First-principles data

With GGA-PBEsol, we obtain for wurtzite-stannite Cu2CdSiS4 (at 5 GPa) (remark: doubtful) a mean high-frequency relative permittivity of 7.823 and an orientationally averaged refractive index in the long-wavelength limit of 2.797.
Calculations on NaLi2Ag3C6 (R32) with GGA-PBEsol yield a mean high-frequency relative permittivity of 4.334 and an orientationally averaged refractive index in the long-wavelength limit of 2.082.
Calculations on K2NaVO8 (I-42m) with r2SCAN+D3(BJ) yield a mean high-frequency relative permittivity of 2.911 and an orientationally averaged refractive index in the long-wavelength limit of 1.706.
Calculations on InAl4Sb2P3 (Cm) with GGA-PBEsol (remark: doubtful) yield a mean high-frequency relative permittivity of 10.62 and an orientationally averaged refractive index in the long-wavelength limit of 3.259.
With GGA-PBEsol, we obtain for In2AlGaSe6 (P1) (at 6 GPa) (remark: doubtful) a mean high-frequency relative permittivity of 9.445 and an orientationally averaged refractive index in the long-wavelength limit of 3.073.
Calculations on CsRbAuBi (Ama2) with r²SCAN (remark: doubtful) yield a mean high-frequency relative permittivity of 7.205 and an orientationally averaged refractive index in the long-wavelength limit of 2.684.
Calculations on Ba2Bi2O2S3 (C2/m) (-2.25% biaxial strain in the (100) plane) with r2SCAN+D3(BJ) yield a mean high-frequency relative permittivity of 6.924 and an orientationally averaged refractive index in the long-wavelength limit of 2.631.
Calculations on MgZn5O6 (P31m) with GGA-PBEsol (remark: doubtful) yield a mean high-frequency relative permittivity of 4.581, an average lattice thermal conductivity at room temperature of 27.18 W m⁻¹ K⁻¹, a κ_L (⊥ c, 300 K) of 26.10 W m⁻¹ K⁻¹, a κ_L along the c axis at room temperature of 29.35 W m⁻¹ K⁻¹, a directionally averaged lattice thermal conductivity at room temperature without isotope scattering of 29.34 W m⁻¹ K⁻¹ and an orientationally averaged refractive index in the long-wavelength limit of 2.140.
With GGA-PBEsol, we obtain for MgCdZnTe3 (P63mc) (remark: doubtful) a mean high-frequency relative permittivity of 7.642, an average lattice thermal conductivity at room temperature of 4.096 W m⁻¹ K⁻¹, a κ_L (⊥ c, 300 K) of 4.529 W m⁻¹ K⁻¹, a κ_L along the c axis at room temperature of 3.229 W m⁻¹ K⁻¹, a directionally averaged lattice thermal conductivity at room temperature without isotope scattering of 4.189 W m⁻¹ K⁻¹ and an orientationally averaged refractive index in the long-wavelength limit of 2.764.
Calculations on Cs2ZrBr5Cl (Cm) with GGA-PBEsol yield a mean high-frequency relative permittivity of 3.619 and an orientationally averaged refractive index in the long-wavelength limit of 1.902.
With GGA-PBEsol, we obtain for SrPbSe2 (P4/mmm) (remark: doubtful) a mean high-frequency relative permittivity of 12.98 and an orientationally averaged refractive index in the long-wavelength limit of 3.603.
With r²SCAN, we obtain for CsLiZnS2 (C2/c) a mean high-frequency relative permittivity of 4.225 and an orientationally averaged refractive index in the long-wavelength limit of 2.056.
Calculations on RbSr2TlI6 (R3) with GGA-PBEsol yield a mean high-frequency relative permittivity of 3.608, an orientationally averaged refractive index in the long-wavelength limit of 1.899 and a birefringence n_∥ − n_⊥ relative to the optic axis of -0.025.
With AK13, we obtain for CaAl2C2 (P-3m1) a mean high-frequency relative permittivity of 7.669, an orientationally averaged refractive index in the long-wavelength limit of 2.769 and a birefringence n_∥ − n_⊥ relative to the optic axis of 0.114.
With HLE16, we obtain for chalcopyrite AgAlSe2 (+2% uniaxial strain along [001]) a mean high-frequency relative permittivity of 4.890 and an orientationally averaged refractive index in the long-wavelength limit of 2.211. Experimentally, unstrained AgAlSe2 (chalcopyrite, I-42d) has a refractive index of 2.47.
With GGA-PBEsol, we obtain for MgLiVO4 (Cmcm) a mean high-frequency relative permittivity of 3.636 and an orientationally averaged refractive index in the long-wavelength limit of 1.907.
Calculations on orthorhombic MgSiN2 with GGA-PBEsol yield a mean high-frequency relative permittivity of 4.418 and an orientationally averaged refractive index in the long-wavelength limit of 2.102.
Calculations on Ca4ClF7 (Pm) with GGA-PBEsol yield a mean high-frequency relative permittivity of 2.431 and an orientationally averaged refractive index in the long-wavelength limit of 1.559.
With LDA, we obtain for NaAg3ZrTe4 (P-43m) a mean high-frequency relative permittivity of 6.764, an orientationally averaged refractive index in the long-wavelength limit of 2.601 and a birefringence n_∥ − n_⊥ relative to the optic axis of 0.000.
With r²SCAN, we obtain for Ba2CaSnSe2S2 (P2/m) a mean high-frequency relative permittivity of 6.189 and an orientationally averaged refractive index in the long-wavelength limit of 2.488.
With r²SCAN, we obtain for SrCaAlTaO6 (F-43m) a mean high-frequency relative permittivity of 4.022, an orientationally averaged refractive index in the long-wavelength limit of 2.006 and a birefringence n_∥ − n_⊥ relative to the optic axis of 0.000.
With GGA-PBEsol, we obtain for CsYHgBr6 (P312) (at 2 GPa) a mean high-frequency relative permittivity of 3.855, an orientationally averaged refractive index in the long-wavelength limit of 1.964 and a birefringence n_∥ − n_⊥ relative to the optic axis of -0.111.
With GGA-PBEsol, we obtain for SiS2 (Fdd2) a mean high-frequency relative permittivity of 4.411 and an orientationally averaged refractive index in the long-wavelength limit of 2.100.
Calculations on Cs2Ba2AsSb (P4mm) (at 2 GPa) with GGA-PBEsol (remark: doubtful) yield a mean high-frequency relative permittivity of 7.688 and an orientationally averaged refractive index in the long-wavelength limit of 2.773.
With r²SCAN, we obtain for Ba2Sn3PbO6 (P1) a mean high-frequency relative permittivity of 5.263 and an orientationally averaged refractive index in the long-wavelength limit of 2.294.
With GGA-PBEsol, we obtain for ZnHfO3 (Pnma) a mean high-frequency relative permittivity of 5.105 and an orientationally averaged refractive index in the long-wavelength limit of 2.259.
With r²SCAN, we obtain for MgZn2SeTe2 (Imm2) a mean high-frequency relative permittivity of 6.381 and an orientationally averaged refractive index in the long-wavelength limit of 2.526.
With r²SCAN, we obtain for Sc2Se3 (Fddd) (remark: doubtful) a mean high-frequency relative permittivity of 8.378 and an orientationally averaged refractive index in the long-wavelength limit of 2.894.
Calculations on Cs2Rb2Li2BiSb (Pm) with r2SCAN+D3(BJ)-ATM (remark: doubtful) yield a mean high-frequency relative permittivity of 5.869 and an orientationally averaged refractive index in the long-wavelength limit of 2.423.
With r2SCAN+D3(BJ), we obtain for CsKNa2Te2 (P4mm) a mean high-frequency relative permittivity of 3.941, an orientationally averaged refractive index in the long-wavelength limit of 1.985 and a birefringence n_∥ − n_⊥ relative to the optic axis of -0.019.
With GGA-PBEsol, we obtain for Al3InAsSb3 (Cm) (remark: doubtful) a mean high-frequency relative permittivity of 12.69 and an orientationally averaged refractive index in the long-wavelength limit of 3.562.
With r²SCAN, we obtain for CsAuZnTe2 (Cmme) a mean high-frequency relative permittivity of 5.860 and an orientationally averaged refractive index in the long-wavelength limit of 2.421.